Calculated properties

compound, case, functional, shortest Ti–O bond length [Å], Ti-O bond length (max) [Å], bond length between surface Ti and adsorbate Cl [Å]
bare anatase TiO2(101), "surface Ti atom (bonded to 5 O, and to Cl of the adsorbate; 0.7 Å below the adsorbate-free surface's top heavy atom) beside intact adsorbed AlMe2Cl, coverage 0.86 per nm²", r²SCAN+rVV10, 1.82, 2.08, 2.57